LDA predicts that Ta3MoRh2Co2 (#42) (remark: doubtful: it includes the strain energy of another functional's geometry) has a formation energy of -0.27 eV per atom.

vdW-DF3-opt1 predicts that a Ti2Pd3(1 1 0) slab (#63) (d_slab = 17.8 Å) has a work function of 4.17 eV.

PET-OMat-S (machine-learned potential) predicts that Sc4SbTe3S (#8) has a volume of 26.2 Å³ per atom.

r2SCAN gives Ti4Rh5Al (P4/mmm) a density of states within about 0.2 eV of the Fermi level of 0.896 states/eV per atom.

HSE06 gives Tl3CdSb (#11) a theoretical band gap of 0.00 eV.

r2SCAN predicts that a neutral Ca vacancy in Ca2RhIn3 (P63/mmc) (36-atom cell) has a density of states within about 0.4 eV of the Fermi level of 0.513 states/eV per atom.

optB86b-vdW gives a neutral B interstitial in MgRh3B (Amm2) (30-atom cell) a density of states within about 0.4 eV of the Fermi level of 0.599 states/eV per atom.

PBEsol predicts that the (100) surface of FeCo4Ni8 (C2/m) (11.6 Å film) has a work function of 4.61 eV.